Calculated properties

La4Co2PdAuC2 (I4/mmm); TPSS (remark: doubtful: it includes the strain energy of another functional's geometry); formation enthalpy -0.4 eV per atom
La3Y2Sn3 (P63/mcm), neutral La antisite on the Y site (LaY), relative to the pure elements, supercell of 32 atoms; PBEsol; E_f 0.2 eV
RuCuAl4(101) surface (P4/nbm), 11.7 Å slab; rev-vdW-DF2; work function Φ 4.8 eV
SrPt2CuGa (I-4m2), (100) surface, 4.2 Å film; PBEsol+SOC; work function Φ 3.9 eV
Ba3NbFe2O9 (P-3m1); PBEsol+DMFT; largest screened d-shell local moment in the paramagnetic phase 4.276 Bohr magnetons; max. instantaneous d moment 4.367 Bohr magnetons
ordered Ta0.5Nb0.5W(110) surface (P4/mmm), 4.5 Å slab; r2SCAN; E_surf 3.0 J m-2
GdAgGe (P-62m); r2SCAN; net magnetic moment μ 2.4 μB/atom
Zr3TiSeTe7 (P3m1), P substituting for Te (site 6 of 7), 1 in 21; r2SCAN+rVV10; DOS near EF (about ±0.4 eV) 0.338 states/eV per atom
Hf7C2N5 (I4/mmm), Mo substituting for Hf (site 3 of 4), 7.14% Mo; r2SCAN; length of lattice vector a 3.204 Å; unit-cell edge length c 31.97 Å; mean dopant-site bond length (CN = 6) 2.293 Å; volume change per atom -1.095 %
ZrSn2S2Se4 (Cm); rVV10; V/N 26 Å³/atom
Hf4AlC2Se (P-6m2), neutral Al vacancy (VAl), cell size N_atoms = 32; SCAN; DOS near EF (about ±0.4 eV) 0.297 states/eV per atom
TaIr2 (Pnma), Ti substitutional on Ta (TiTa), 1 of 8 replaced; PBEsol; DOS near EF (about ±0.4 eV) 0.569 states/eV per atom
Rh5CuAl4 (P4/mmm); SevenNet-l3i5 (machine-learned potential) (remark: without LO-TO splitting); highest optical phonon frequency at Γ 369 cm^-1
GaAl2B3N6 (Pm), neutral B-on-Al antisite (site 1 of 2), 24-atom cell; mBJ; computed maximum gap around the Fermi energy 4.091 eV; computed gap between the highest occupied and lowest unoccupied levels 4.091 eV
Fe6GaGe (P4/mmm), Pb substitutional on Ge (PbGe), 1 of 4 replaced; PET-OMat-S (machine-learned potential); energy of substitution 2.4 eV
ordered MoS0.5SeTe0.5, Sb substitutional on Te (SbTe) in a sheet, with 25% antimony; HSE06 (remark: doubtful); electron affinity (EA) 5.0 eV
Mg3CrPt12 (P4/mmm), Ca substituting for Mg (site 1 of 2), 1 in 6; r2SCAN; DOS near EF (about ±0.4 eV) 0.814 states/eV per atom; spin polarisation in the vicinity of the Fermi level 13.29 %; total spin magnetic moment of the cell 5.036 Bohr magnetons; max. atomic spin moment ms 3.150 Bohr magnetons
Fe4CoSb4 (I4/m); SevenNet-l3i5 (machine-learned potential); V/N 18 Å³/atom
YSc4N5 (I4/m); PBEsol (remark: without LO-TO splitting); highest optical phonon frequency at Γ 566 cm^-1
MoPd2Si3(110) surface (Pmc21), 9.6 Å slab; r2SCAN; E_surf 1.9 J m-2
CaAl2B2O7 (R-3c); BEEF-vdW; electron band mass 0.56 m_0
AlInGa6Te4Se4 (P1); TM (remark: doubtful: it includes the strain energy of another functional's geometry); formation energy referenced to the Cm phases of InGa3Te2Se2 and AlGa3Te2Se2 -0.340 meV atom⁻¹
TiV2Si6 (C222); LDA; DOS near EF (about ±0.2 eV) 0.341 states/eV per atom
Nb2Cr3Si (P63/mmc), neutral Nb vacancy (VNb), cell size N_atoms = 36; PBEsol; DOS near EF (about ±0.4 eV) 0.714 states/eV per atom
Rb4In2S5 (P-1), Tl substitutional on In (TlIn) (site 2 of 2), 1 of 8 replaced; DD-r2SCANH; computed maximum gap around the Fermi energy 4.094 eV; computed gap between the highest occupied and lowest unoccupied levels 4.094 eV
Ba4Au5Ge3 (Cm), neutral Ge vacancy (VGe) (next to 3 Au), relative to the pure elements, supercell of 36 atoms; r2SCAN; E_f 1.2 eV
ordered In0.25Ga0.25Al0.5P0.5Sb0.25As0.25 (Cm); r2SCAN; crystal density 4.246 g/cm^3; mean NN distance 2.467 Å; length of lattice vector a 15.22 Å; b lattice parameter 4.068 Å; unit-cell edge length c 7.085 Å; ∠(a, c) of the conventional cell 117.6 degrees
ordered Sb2Se0.5Te2.5 (Imm2); PET-OMAD-S (machine-learned potential); V/N 30 Å³/atom
CuInHfO4 (Pmc21); AM05; DOS near EF (about ±0.4 eV) 0.213 states/eV per atom
Ta2WMn(100) surface (Pmma), 8.9 Å slab; HISS+SOC; computed band gap 0.0 eV
Ti3Nb2(001) surface (I4/mmm), 14.5 Å slab; PET-MAD-S 1.6 (machine-learned potential); E_surf 1.8 J m-2
YTiF6 (Fm-3m), (001) surface, 12.4 Å film; r2SCAN (remark: doubtful: the run may have ended in a false, metastable or unconverged electronic or spin state); work function Φ 4.2 eV